reaction B(SiH3)(g) + e⁻ → B⁻(g) + SiH3(g); B2GP-PLYP-D3(BJ)//ωB97X-D3(BJ) (remark: not checked against measurements; a structure keeps a stray imaginary mode); 0 K thermochemical threshold energy: 2.19 eV
CH/t-MoSi2(112), Si-terminated surface, 1.24 nm² cell; r2SCAN+rVV10//rev-vdW-DF2 (remark: not checked against measurements; the surface itself rearranges); E_form per adsorbate (mean, 4.8 nm⁻², reference states CH4(g), H2(g)): 1.12 eV; E_form per adsorbate (mean, 6.5 nm⁻², reference states CH4(g), H2(g)): 1.17 eV; E_form per adsorbate (mean, 8.1 nm⁻², reference states CH4(g), H2(g)): 1.22 eV; E_form per adsorbate (mean, 10.5 nm⁻², reference states CH4(g), H2(g)): 1.42 eV; E_form per adsorbate (mean, 12.1 nm⁻², reference states CH4(g), H2(g)): 1.62 eV
polar orthorhombic (Pca21) Hf0.5Zr0.5O2 with Ba on 6.25% of the cation sites and compensating vacancies on 3.12% of the O sites, (111) film at -2% biaxial strain, one quasi-random Hf15Zr15Ba2O62 cell; r²SCAN (remark: not checked against measurements); calculated E_g (counting any defect levels): 4.34 eV
AlN(0001) with 3/4 ML NH2 and 1/4 ML NH3 on the top-layer Al atoms, bis(acetylacetonato)dioxomolybdenum adsorbed, 1.00 nm² cell; ωB97M-V//r2SCAN+rVV10 (remark: not checked against measurements; crowded by its periodic images; the polar slab has an unscreened field); E_ads of the molecule (negative = bound): -1.11 eV
ferroelectric LiNbO3 in R3c, tin dopant on a niobium site; DD-RSH-CAM; d_min(Sn–O), q = +3: 1.92 Å; off-center displacement of Sn (charge state +3): 0.32 Å; d_min(Sn–O), q = 0: 1.99 Å; off-center displacement of Sn (charge state 0): 0.22 Å; d_min(Sn–O), q = -1: 2.00 Å; off-center displacement of Sn (charge state -1): 0.09 Å
amorphous InGaZnO_x (In/Ga/Zn molar ratio 10/1/1), O atom (bonded to 3 In and 1 Zn at 2.03 to 2.17 Å), defect-free, quenched sample 3; r²SCAN (remark: such values missed their lab check; a learned potential made the glass); ¹⁷O quadrupole coupling C_Q (eQV_zz/h): 2.93 MHz; EFG tensor asymmetry: 0.22
defect of charge +2 consisting of holes self-trapped as a peroxide in an amorphous oxide of indium, gallium and zinc in the atomic ratio 1:2:1, on atoms within a few Å of an O site at the top of the valence band, originally bonded to Ga at 1.92 Å, Zn at 1.92 Å, Zn at 1.95 Å, In at 2.41 Å; DD-PBE0 (remark: a learned potential made the glass; not checked against measurements, and a related check on crystals missed; a single hole may be bound too weakly; one site in one model; includes a lasting rearrangement of the glass); effective U parameter (correlation energy): -0.54 eV
gas-phase dissociative electron attachment e⁻ + RhCp(C2Me2)(CO) → Rh(C2Me2)(CO) + Cp⁻, C2Me2: 2-butyne; PBE0-D3(BJ)//ωB97X-D3(BJ) (remark: not checked against measurements); 0 K thermochemical threshold energy: 1.59 eV
RuAl in Pm-3m, off-center O on Ru's site; r²SCAN (remark: not checked against measurements); formation energy relative to the most stable O site in the extreme Ru-rich limit, where a native defect has zero formation energy: 1.35 eV; formation energy relative to the most stable O site in the extreme Al-rich limit, where a native defect has zero formation energy: 0.40 eV; formation energy relative to the most stable O site, at the midpoint of the chemical potential range: 0.88 eV
molybdenite (MoS2) in P6_3/mmc, magnesium dopant on a molybdenum site, in the growth that favours it most, with chemical potentials relative to the elements of -3.38 eV for Mg and -2.94 eV for Mo; r2SCAN+rVV10 with HSE06 band edges (remark: the defect may not keep this charge in a larger cell; not checked against measurements); formation energy (charge +1, Fermi level at VBM): 4.27 eV
cyclo[CCCH2CHCHCHCHCH] adsorbed on Al/Ir-terminated IrAl(110); r2SCAN+rVV10//rev-vdW-DF2 (remark: the same calculation in rev-vdW-DF2 missed its lab check); ΔE_f [CH4(g)/H2(g) reference]: 9.17 eV
an isolated pair of neutral Ir and Tl atoms, lowest electronic state found, head-on collision, by centre-of-mass energy; scalar-relativistic CCSD(T) (remark: not checked against measurements); minimum interatomic separation R_min in a collision at 300 eV: 1.043 Å
an isolated pair of neutral K and Ir atoms, lowest electronic state found, relative to the separate atoms; scalar-relativistic LDA (remark: not checked against measurements); E_int at R = 0.3 Å: 8374.1 eV; E_int at R = 0.35 Å: 5610.2 eV; E_int at R = 0.4 Å: 3866.8 eV; E_int at R = 0.45 Å: 2720.7 eV; E_int at R = 0.5 Å: 1960.7 eV; E_int at R = 0.6 Å: 1087.9 eV
gaseous RuCl2(CO)⁺, quartet, cation of: carbonyldichlororuthenium; PBE0-D3(BJ)//ωB97X-D3(BJ) (remark: a ground state's spin is unsure); doublet–quartet electronic energy gap (E_D − E_Q): 0.20 eV
Sc- and Mo-codoped o-ZrO2 (Pca2₁), Sc at 6.25% and Mo at 3.12% of the cation sublattice, stress-free, one quasi-random Zr29Sc2MoO64 cell, single domain, axis 1 the long one and 3 along the polarization as counted from fluorite; GGA-PBEsol (remark: not checked against measurements); stiffness tensor element c44: 79 GPa; stiffness tensor element c55: 78 GPa; stiffness tensor element c66: 114 GPa
anatase TiO2 in I4_1/amd, lanthanum dopant on a titanium site, with the pure elements as reservoirs; rev-vdW-DF2 with HSE06 band edges (remark: not converged with the cell's size; not checked against measurements); formation energy (E_F = E_g/2): 3.14 eV; stable charge state q at midgap E_F: -1 e
a-InGaO (In:Ga = 2:1), In atom (neighbours O at 2.10, 2.12, 2.13 and 2.23 Å; H at 1.79 Å; nearest metal In at 3.27 Å; 1.79 Å from the defect) at an O vacancy holding one H (charge -1; as H on metal; the missing O was bonded to 2 In and 1 Ga; nearest metals In at 1.8 Å, In at 2.2 Å, Ga at 2.9 Å, Ga at 3.2 Å and Ga at 3.2 Å); LAK on r2SCAN geometries (remark: such values missed their lab check, which had only other elements; a learned potential made the glass; it may ionize in a larger cell; metals trap two of the electrons, and in HSE06 such forms are almost never as stable as charge +1); ¹¹⁵In quadrupole coupling C_Q (eQV_zz/h): -199 MHz; EFG tensor asymmetry: 0.59
the reaction HCl* → Cl* + H* on Co/Si-terminated CoSi(100); harmonic transition-state theory on rev-vdW-DF2 (remark: this method missed its lab check on barriers); log10 of the forward rate constant in s⁻¹ at 200 °C: 12.7; log10 of the forward rate constant in s⁻¹ at 300 °C: 12.7; log10 of the forward rate constant in s⁻¹ at 400 °C: 12.7; log10 of the site-normalized backward rate constant in s⁻¹ at unit coverages, 300 °C: 5.3; log10 of the reaction probability per gas-surface collision at 300 °C: 0.0
thermal ALD of IrSi on Si-terminated IrSi(011) (axes b < a < c) from IrCl(CO)3, then Si2H6, doses: 10 Pa for 2 s then 100 Pa for 10 s, with 5 s purges; a mean-field microkinetic model on optB88-vdW//rev-vdW-DF2 (worse than guessing on published processes) (remark: this model missed its lab check; growth from the precursor alone may be false; the model has no sink for the precursor's carbon, so any that stays limits growth; some by-products' volatility is assumed; no growth of IrSi, with solid SiO2 favoured; that may be false, as this functional puts deposition too far uphill); net GPC (Ir, 200 °C): 0.11 atoms/nm²; net GPC (Si, 200 °C): 0.19 atoms/nm²
gaseous IrI, name: iridium monoiodide; CCSD(T)//ωB97X-D3(BJ) (remark: not checked against measurements; a ground state's spin is unsure); AEA: 2.02 eV
a free-standing (0001) film of 6 cation layers cut from layered hexagonal (P63/mmc) ZnO, indexed on a 3.4 × 3.4 × 4.4 Å cell, bare; r2SCAN+rVV10 (remark: the same calculation in HSE06 missed its lab check; the k-mesh can miss a band edge); depth of the bulk valence band maximum below the average of the two surface vacuum levels: 5.69 eV
bare W(110), isopropoxodimethylaluminium adsorbed on a full inhibitor layer of aniline (bound by aniline → C6H6N* + ½ H2; 2.0 per nm²), less one molecule per cell,, 1.48 nm² cell; r2SCAN+rVV10 (remark: not checked against measurements); E_ads of the molecule (negative = bound): -2.71 eV
the gas-phase dissociation CFClBrI⁻ → CFClI + Br⁻; ωB97M-V//ωB97X-D3(BJ) (remark: not checked against measurements); dissociation energy at 0 K: 0.84 eV
isolated system of one neutral hydrogen atom and one neutral antimony atom, lowest electronic state found, spin-unrestricted; scalar-relativistic r2SCAN; ⟨S²⟩ value at R = 0.25 Å: 2.01; ⟨S²⟩ value at R = 0.3 Å: 2.01; ⟨S²⟩ value at R = 0.35 Å: 2.01; ⟨S²⟩ value at R = 0.4 Å: 2.01; ⟨S²⟩ value at R = 0.45 Å: 2.01; ⟨S²⟩ value at R = 0.5 Å: 2.01
N solute at the (20-21)[1-210] symmetrical tilt grain boundary in hcp Ru, one solute atom per 0.72 nm²; r²SCAN (remark: only its sign was checked against measurements; the host has moments that may be an artifact); Rice-Wang ΔW_sep per solute, most favorable free-surface site on either side of the fracture (< 0 embrittling): -1.65 eV; ΔW_sep (solute at its lowest-energy fracture-surface site): -0.37 J/m2
aqueous species In(C7H5O3)(OH)(H2O)4⁺, octahedral, singlet, ligand bound by 1 carboxyl O, protonated at phenolic O; ligand, in any protonation state: salicylate; B3LYP-D4/C-PCM with no outer waters; bond distance between the indium centre and the carboxyl O donor atom: 2.145 Å; In–O(hydroxo) bond length: 2.049 Å; shortest In–O(water) distance: 2.231 Å; longest In–OH2 bond length: 2.274 Å
Si-H scission by H2O (aq., Si(GeH3)(SiH3)(OH)-H cluster for SiGe), 3 further explicit waters, in pure water, an alternative to the lowest path found, associative path; LC-ωPBE-D3(BJ)/SMD//B3LYP-D4 (remark: this method missed its lab check; a structure keeps a stray imaginary mode); Gibbs energy of activation at 25 °C taken as the largest increase from the reactants or any preceding minimum: 114.6 kJ mol⁻¹
the reaction CH2CHCH2* → CH2CHCH* + H* on Si-terminated NiSi2(111); rev-vdW-DF2 (remark: not checked against measurements); energy of reaction with all species adsorbed separately: 0.25 eV
substitutional nitrogen impurity (N_O) in an amorphous oxide of In and Ga in the atomic ratio 3:1, at an O site originally bonded to In at 2.14 Å, In at 2.19 Å, In at 2.28 Å; r²SCAN (remark: a learned potential made the glass; not checked against measurements, and a related check on crystals missed; one site in one model); incorporation energy of ½N2 into the O vacancy (initial charge 0, final charge -1, Fermi energy at the CBM, negative if exothermic): 0.83 eV; incorporation energy of ½N2 into the O vacancy (initial charge +2, final charge -1, Fermi energy at the CBM, negative if exothermic): 1.50 eV
amorphous SiO2 surface with an OH density of 4.1 nm⁻², WCl5 adsorbed, 1.45 nm² cell; rev-vdW-DF2//r2SCAN+rVV10 (remark: not checked against measurements; one patch of a glass that a learned potential made; the slab has a lower form); E_ads of the molecule (negative = bound): -0.98 eV
O vacancy near the interface between amorphous SiO2 and monolayer MoS2, SiO2 on top, 2.7 Å into the amorphous SiO2 from interface 1, at a site bonded to 2 Si; r2SCAN+rVV10 (remark: one site in one model; one charge is only metastable; not converged with the cell's size; the same calculation in HSE06 missed its lab check); (+2/0) charge transition level above the VBM of monolayer MoS2: -0.20 eV
amorphous InGaZnO4 cooled from the melt at 3 K/ps, O atom (neighbours Ga at 1.90 Å (which has 4 O), Zn at 1.95 Å (4 O), In at 2.18 Å (5 O), In at 2.36 Å (6 O); 2.63 Å from the defect) at an O vacancy (charge 0; the missing O was bonded to 1 In, 1 Ga and 2 Zn; nearest metals Ga at 1.5 Å, Zn at 1.5 Å, In at 2.2 Å, Zn at 2.5 Å and Zn at 3.6 Å); r²SCAN (remark: not checked against measurements; a learned potential made the glass; with the core hole its sign may differ); O 1s XPS binding energy shift (initial-state approximation) referenced to the mean of all O sites in the defect-free film: 0.44 eV; initial-state contribution to the O 1s binding energy shift, referenced to the same atom with no defect present: 0.36 eV